Computed values

compound & symmetry & case & method & remark & result \\
\hline
NbTi$_{2}$Zr$_{2}$N$_{5}$ & No. 12 & (001) plane strained biaxially by -3%, remaining dimensions unchanged & rev-vdW-DF2 & - & density of states N(E) averaged over approximately E$_{F}$ ± 0.2 eV 0.374 states/eV per atom; elastic strain energy 42.67 meV per atom; mean in-plane stress σ$_{∥}$ (positive = tensile) -22.77 GPa \\
Pt$_{2}$CoFeB$_{4}$ & No. 6 & - & r2SCAN & doubtful: the average over energy may be far from the value at the Fermi level itself, and can even change the other way & density of states N(E) averaged over approximately E$_{F}$ ± 0.2 eV 0.215 states/eV per atom \\
NbRuCa$_{2}$O$_{6}$ & No. 87 & using the Sr$_{2}$RuNbO$_{6}$ cell parameters & SCAN & - & density of states N(E) averaged over approximately E$_{F}$ ± 0.2 eV 0.375 states/eV per atom; near-E$_{F}$ spin polarization -99.98 %; maximum spin magnetic moment on a single atom 0.795 μB \\
Co5Cu3 & P-6m2 & +2.4% biaxial strain in the (0001) plane, other dimensions held & AM05 & - & density of states N(E) averaged over approximately E$_{F}$ ± 0.2 eV 0.872 states/eV per atom; near-E$_{F}$ spin polarization -61.75 %; maximum spin magnetic moment on a single atom 1.717 μB \\
NiCo$_{3}$Ge$_{4}$ & No. 146 & - & rSCAN & - & density of states N(E) averaged over approximately E$_{F}$ ± 0.2 eV 0.444 states/eV per atom \\
NbP & No. 62 & - & LDA & - & density of states N(E) averaged over approximately E$_{F}$ ± 0.2 eV 0.381 states/eV per atom \\
Cu$_{2}$CaBaSi$_{2}$ & No. 25 & using the BaCaAu$_{2}$Si$_{2}$ cell parameters & PBEsol & - & density of states N(E) averaged over approximately E$_{F}$ ± 0.2 eV 0.653 states/eV per atom \\
MoTiN$_{2}$ & No. 164 & +1% (0001) biaxial strain & LDA & doubtful & density of states N(E) averaged over approximately E$_{F}$ ± 0.2 eV 0.286 states/eV per atom \\
Ir$_{3}$Mn & No. 194 & - & PBEsol & not the ground state & density of states N(E) averaged over approximately E$_{F}$ ± 0.2 eV 0.976 states/eV per atom; near-E$_{F}$ spin polarization 46.32 %; maximum spin magnetic moment on a single atom 1.947 μB \\
SnMnCu$_{2}$O$_{4}$ & No. 121 & - & PBE & doubtful & density of states N(E) averaged over approximately E$_{F}$ ± 0.2 eV 0.376 states/eV per atom; near-E$_{F}$ spin polarization 63.58 % \\
Ni$_{2}$Fe & No. 139 & - & PBEsol & - & density of states N(E) averaged over approximately E$_{F}$ ± 0.2 eV 0.837 states/eV per atom; average v$_{F}$ 3.578 10⁵ m/s; near-E$_{F}$ spin polarization -49.91 %; arithmetic mean of the Voigt and Reuss shear moduli 101.0 GPa; E$_{VRH}$ 261.7 GPa; C$_{11}$ 378.0 GPa \\
Fe3CoTe4 & P-4m2 & +1.5% biaxial strain in the (001) plane & rev-vdW-DF2 & - & density of states N(E) averaged over approximately E$_{F}$ ± 0.2 eV 0.793 states/eV per atom; near-E$_{F}$ spin polarization 8.46 %; maximum spin magnetic moment on a single atom 2.017 μB; elastic strain energy 2.967 meV per atom; mean in-plane stress σ$_{∥}$ (positive = tensile) 1.560 GPa \\
TaMgO$_{3}$ & No. 221 & - & PBE & - & density of states N(E) averaged over approximately E$_{F}$ ± 0.2 eV 0.307 states/eV per atom \\
NdCsTe$_{2}$ & No. 166 & - & PBEsol & not the ground state & density of states N(E) averaged over approximately E$_{F}$ ± 0.2 eV 1.691 states/eV per atom; average v$_{F}$ 0.525 10⁵ m/s; near-E$_{F}$ spin polarization 99.77 %; maximum spin magnetic moment on a single atom 2.988 μB \\
ReSeTe & - & sheet & PBEsol & - & density of states N(E) averaged over approximately E$_{F}$ ± 0.2 eV 1.008 states/eV per atom \\
Ga3AlN2As2 & Cmm2 & - & SCAN & - & density of states N(E) averaged over approximately E$_{F}$ ± 0.2 eV 0.102 states/eV per atom \\
AlInCO & No. 156 & -2.4% (0001) biaxial strain & WC & doubtful: the average over energy may be far from the value at the Fermi level itself, and can even change the other way & density of states N(E) averaged over approximately E$_{F}$ ± 0.2 eV 0.146 states/eV per atom \\
MoBaS$_{3}$ & No. 194 & - & LDA & - & density of states N(E) averaged over approximately E$_{F}$ ± 0.2 eV 0.501 states/eV per atom; near-E$_{F}$ spin polarization 53.06 %; maximum spin magnetic moment on a single atom 1.011 μB \\
MnP-type NiSi & No. 62 & -1% (100) biaxial strain & PBEsol & - & density of states N(E) averaged over approximately E$_{F}$ ± 0.2 eV 0.287 states/eV per atom \\
LaPd2P2 & I4/mmm & - & LDA & - & density of states N(E) averaged over approximately E$_{F}$ ± 0.2 eV 0.303 states/eV per atom \\
NiCoHfY & No. 26 & - & PBEsol & - & density of states N(E) averaged over approximately E$_{F}$ ± 0.2 eV 0.744 states/eV per atom \\
Al$_{5}$Ni & No. 12 & - & PBE & - & density of states N(E) averaged over approximately E$_{F}$ ± 0.2 eV 0.383 states/eV per atom \\
hcp Cd & P63/mmc & - & SCAN & - & density of states N(E) averaged over approximately E$_{F}$ ± 0.2 eV 0.207 states/eV per atom; average v$_{F}$ 14.10 10⁵ m/s \\
Al$_{2}$CoRu & No. 123 & at p = 9 GPa & PBEsol & - & density of states N(E) averaged over approximately E$_{F}$ ± 0.2 eV 0.520 states/eV per atom; average v$_{F}$ 4.142 10⁵ m/s \\